Compound & Case & Method & Remark & Result \\
\hline
isolated neutral Li–Ta diatomic system & energy: CM frame, scattering: classical, potential: repulsive part, state: lowest found & scalar-relativistic LDA & not checked against measurements & momentum-transfer cross section (at 100 eV) 2.07 Å²; momentum-transfer cross section (at 300 eV) 1.12 Å²; momentum-transfer cross section (at 1000 eV) 0.510 Å²; momentum-transfer cross section (at 3000 eV) 0.216 Å² \\
isolated neutral O–Ag diatomic system & energy: CM frame, scattering: classical, potential: repulsive part, state: lowest found & scalar-relativistic PBE0 & not checked against measurements & momentum-transfer cross section (at 100 eV) 2.76 Å²; momentum-transfer cross section (at 300 eV) 1.64 Å²; momentum-transfer cross section (at 1000 eV) 0.840 Å²; momentum-transfer cross section (at 3000 eV) 0.385 Å² \\
isolated neutral La–Ta diatomic system & energy: CM frame, scattering: classical, potential: repulsive part, state: lowest found & scalar-relativistic CCSD(T) & not checked against measurements & momentum-transfer cross section (at 100 eV) 5.64 Å²; momentum-transfer cross section (at 300 eV) 3.72 Å²; momentum-transfer cross section (at 1000 eV) 2.15 Å² \\
an isolated pair of neutral O and Ru atoms & lowest electronic state found, classical scattering by the repulsive part of the potential, by centre-of-mass energy & scalar-relativistic PBE0 & not checked against measurements & momentum-transfer cross section (at 100 eV) 2.44 Å²; momentum-transfer cross section (at 300 eV) 1.54 Å²; momentum-transfer cross section (at 1000 eV) 0.808 Å²; momentum-transfer cross section (at 3000 eV) 0.368 Å² \\
isolated neutral C–Y diatomic system & energy: CM frame, scattering: classical, potential: repulsive part, state: lowest found & scalar-relativistic ωB97M-V & not checked against measurements & momentum-transfer cross section (at 100 eV) 2.48 Å²; momentum-transfer cross section (at 300 eV) 1.45 Å²; momentum-transfer cross section (at 1000 eV) 0.663 Å²; momentum-transfer cross section (at 3000 eV) 0.285 Å² \\
an isolated pair of neutral H and La atoms & lowest electronic state found, classical scattering by the repulsive part of the potential, by centre-of-mass energy & scalar-relativistic CCSD(T) & not checked against measurements; less sure, as one determinant describes the pair poorly & momentum-transfer cross section (at 3000 eV) 0.0738 Å² \\
isolated neutral F–Ta diatomic system & energy: CM frame, scattering: classical, potential: repulsive part, state: lowest found & scalar-relativistic LDA & not checked against measurements & momentum-transfer cross section (at 100 eV) 2.85 Å²; momentum-transfer cross section (at 300 eV) 1.79 Å²; momentum-transfer cross section (at 1000 eV) 0.960 Å²; momentum-transfer cross section (at 3000 eV) 0.474 Å² \\
isolated neutral Ar–Nb diatomic system & energy: CM frame, scattering: classical, potential: repulsive part, state: lowest found & scalar-relativistic ωB97M-V & not checked against measurements & momentum-transfer cross section (at 100 eV) 4.18 Å²; momentum-transfer cross section (at 300 eV) 2.48 Å²; momentum-transfer cross section (at 1000 eV) 1.25 Å²; momentum-transfer cross section (at 3000 eV) 0.598 Å² \\
an isolated pair of neutral H and I atoms & lowest electronic state found, classical scattering by the repulsive part of the potential, by centre-of-mass energy & scalar-relativistic MP2 & not checked against measurements & momentum-transfer cross section (at 100 eV) 1.22 Å²; momentum-transfer cross section (at 300 eV) 0.568 Å²; momentum-transfer cross section (at 1000 eV) 0.210 Å²; momentum-transfer cross section (at 3000 eV) 0.0681 Å² \\
an isolated pair of neutral Co and Zr atoms & lowest electronic state found, classical scattering by the repulsive part of the potential, by centre-of-mass energy & scalar-relativistic r2SCAN & not checked against measurements & momentum-transfer cross section (at 100 eV) 3.54 Å²; momentum-transfer cross section (at 300 eV) 2.32 Å²; momentum-transfer cross section (at 1000 eV) 1.35 Å²; momentum-transfer cross section (at 3000 eV) 0.710 Å² \\
an isolated pair of neutral Cl and Ca atoms & lowest electronic state found, classical scattering by the repulsive part of the potential, by centre-of-mass energy & scalar-relativistic MP2 & not checked against measurements; less sure, as one determinant describes the pair poorly & momentum-transfer cross section (at 1000 eV) 0.901 Å²; momentum-transfer cross section (at 3000 eV) 0.391 Å² \\
isolated neutral Fe–Ag diatomic system & energy: CM frame, scattering: classical, potential: repulsive part, state: lowest found & scalar-relativistic LDA & not checked against measurements & momentum-transfer cross section (at 100 eV) 4.01 Å²; momentum-transfer cross section (at 300 eV) 2.50 Å²; momentum-transfer cross section (at 1000 eV) 1.39 Å²; momentum-transfer cross section (at 3000 eV) 0.753 Å² \\